| Compound | Symmetry | Case | Functional | Remark | Result |
|---|---|---|---|---|---|
| Ag2In3Sn2(110) surface | C2/m, #12 | film 8.4 angstroms in thickness | PBEsol | doubtful | density of states within about 0.2 eV of the Fermi level 0.461 states/eV per atom |
| VMo3Ru12 | Imm2, #44 | - | PBEsol | - | density of states within about 0.4 eV of the Fermi level 1.051 states/eV per atom; shear modulus (Hill average) 171.2 GPa; Young's modulus (Hill average) 436.3 GPa; highest zone-centre vibration of the computed cell 247.0 cm⁻¹; energy of mixing from VRu3 and MoRu3 in the P63/mmc structure 6.513 meV/atom; Poisson's ratio (Hill average) 0.274 |
| Ti4InN | P2_1/m, #11 | - | r²SCAN+rVV10+SOC | - | density of states within about 0.4 eV of the Fermi level 0.832 states/eV per atom |
| Rb2PdP2 | Cmcm, #63 | - | HSEsol | - | calculated band gap 1.86 eV |
| V3W2Mo3 | Immm | (100) surface, 6.1 Å film | HSE06 | doubtful: it includes the strain energy of another functional's geometry | surface energy 3.65 J/m2 |
| V2W5(001) surface | C2/m, #12 | film 20.6 angstroms in thickness | r2SCAN | - | density of states within about 0.2 eV of the Fermi level 0.570 states/eV per atom |
| WVS2Se2 | P3m1 | - | r²SCAN+D3(BJ) | - | lattice constant a 3.239 Å; lattice constant c 25.08 Å |
| RhPt3(11-20) surface | R-3m, #166 | film 12.4 angstroms in thickness | PBEsol | - | surface energy 2.42 J/m2 |
| Ir3Zn2Ga | Cmmm | (010) surface, 6.4 Å film | PBEsol | - | surface energy 2.10 J/m2 |
| SrCa4Ag2 | P21/m | (100) surface, 7.7 Å film | PBEsol | - | work function 3.05 eV |
| Mg3Zn4O7 | C2, #5 | N_O center (site 3 of 4), site fraction 1/14 | PBEsol | - | substitution energy 5.23 eV |
| Ti3NSe | Cmcm | (110) surface, 12.2 Å film | PBEsol | - | work function 3.60 eV |
| MgSbSe2Br | - | (110)-oriented film, thickness ≈ 11 Å, indices referred to the ordered cell, Cl substituted for the outermost Br | PBEsol | - | electron affinity 4.16 eV |
| TaSnS4 | C2/m, #12 | atomically thin sheet, 1-layer slab | HSE06+D3(BJ) | doubtful | work function 5.60 eV |
| NiPdSi2 | P4mm, #99 | - | r²SCAN+rVV10 | - | density of states within about 0.4 eV of the Fermi level 0.275 states/eV per atom; energy of mixing from NiSi and PdSi in the Pmmn structure 50.89 meV/atom |
| CaHg2(11-20) surface | P6/mmm, #191 | film 7.3 angstroms in thickness | PBEsol | doubtful | density of states within about 0.2 eV of the Fermi level 0.837 states/eV per atom |
| Cs2CaCd2Te4 | C2/m, #12 | neutral Ca_Cd center, periodic cell with 36 atoms | DSH | - | calculated widest gap near the Fermi level 2.969 eV; calculated gap between filled and empty levels 2.969 eV |
| NbPtSi | Pnma | Ta substituting for Nb, 1 in 8 | r2SCAN | - | density of states within about 0.4 eV of the Fermi level 0.518 states/eV per atom |
| Co3Ag(11-20) surface | P-6m2, #187 | film 3.9 angstroms in thickness | r2SCAN | - | net magnetic moment 1.45 μB/atom |
| K6CuSi2O8 | P-1 | P substituting for O (site 4 of 4), 1 in 16 | HSE06 | - | calculated widest gap near the Fermi level 1.606 eV; largest spin moment on one atom 0.683 μB |
| Au8In3 | C2/m, #12 | - | r2SCAN | - | density of states within about 0.4 eV of the Fermi level 0.259 states/eV per atom |
| RuCo2NiAl4 | C2 | - | vdW-DF2 | - | density of states within about 0.4 eV of the Fermi level 0.394 states/eV per atom; largest spin moment on one atom 0.002 μB |
| Au8Cu4Bi | C2/m, #12 | neutral V_Au center (site 1 of 4), periodic cell with 26 atoms | PBEsol | - | density of states within about 0.4 eV of the Fermi level 0.356 states/eV per atom |
| TiNbO4 | Pmma, #51 | neutral V_Nb center, periodic cell with 24 atoms | HSEsol | - | net spin moment of the cell 1 μB; largest spin moment on one atom 0.422 μB |